Crystal & Symmetry & Case & Functional & Remark & Result \\
\hline
rhombohedral K3Ag3BiP & R3m, no. 160 & - & r2SCAN & - & harmonic mean of the directional hole effective masses 0.681 m₀; highest Γ-point phonon frequency of the simulation cell 297.6 cm-1; mixing enthalpy with respect to R-3m K3Ag3Bi2 and R-3m K3Ag3P2 15.44 meV atom⁻¹ \\
monoclinic InAl3AsSb3 & Pm, no. 6 & - & LDA & doubtful: the gap is so narrow that the bands may be inverted & harmonic mean of the directional hole effective masses 0.115 m₀ \\
BeCdSi2As4 & I-4 & - & r2SCAN & - & harmonic mean of the directional hole effective masses 0.224 m₀ \\
Bi2Cl2I3Br & P1 & - & r2SCAN+D3(BJ) & - & harmonic mean of the directional hole effective masses 0.974 m₀ \\
monoclinic In2Ga3As4Sb & Cm, no. 8 & - & r2SCAN+D3(BJ)-ATM & - & harmonic mean of the directional hole effective masses 0.067 m₀ \\
CsKS & R-3m & - & PBEsol & - & harmonic mean of the directional hole effective masses 2.981 m₀; modulus of rigidity (Hill average) 7.80 GPa; VRH Young's modulus 20.33 GPa; stiffness matrix element C11 26.32 GPa; stiffness matrix element C12 11.93 GPa \\
delafossite copper tantalum nitride & R-3m, no. 166 & constrained to the NaTaN2 lattice & PBEsol & - & harmonic mean of the directional hole effective masses 0.916 m₀ \\
monoclinic Cs2SnCd2Te4 & C2/m, no. 12 & - & LDA & - & harmonic mean of the directional hole effective masses 0.739 m₀ \\
rhombohedral ordered Sn0.6Si0.4 & R3m, no. 160 & - & HSE06 & doubtful: the gap is so narrow that the bands may be inverted & harmonic mean of the directional hole effective masses 0.108 m₀ \\
monoclinic Rb3TaTeSePo2 & Cm, no. 8 & - & rev-vdW-DF2 & - & harmonic mean of the directional hole effective masses 0.722 m₀ \\
CsVCl6 & R-3 & - & LDA & - & harmonic mean of the directional hole effective masses 0.745 m₀; modulus of rigidity (Hill average) 9.27 GPa; VRH Young's modulus 24.54 GPa; stiffness matrix element C11 40.94 GPa; stiffness matrix element C12 18.34 GPa \\
cubic Tl2SBr6 & Fm-3m, no. 225 & - & LDA & doubtful & harmonic mean of the directional hole effective masses 0.883 m₀ \\
tetragonal Ga2AlBAs4 & P-42m, no. 111 & - & r2SCAN & - & harmonic mean of the directional hole effective masses 0.191 m₀ \\
triclinic Cd8S2Te3Se3 & P1, no. 1 & - & HISS & - & harmonic mean of the directional hole effective masses 0.361 m₀; mixing enthalpy with respect to Pmn21 Cd4SSe3 and Pmn21 Cd4STe3 6.708 meV atom⁻¹ \\
triclinic Pd3Nb2O8 & P-1, no. 2 & - & PBEsol & doubtful & harmonic mean of the directional hole effective masses 1.852 m₀ \\
Cs3HF2 & P-3m1 & - & LDA & doubtful & harmonic mean of the directional hole effective masses 7.301 m₀ \\